amorphous InGaZnO4 generated with a cooling rate of 3 K/ps, O atom (bonded to 3 In and 1 Zn at 1.89 to 2.29 Å), pristine structure from quench run 7
functional: r2SCAN with semicore states
remark: such values missed their lab check; a learned potential made the glass
¹⁷O quadrupole coupling C_Q (eQV_zz/h): 1.20 MHz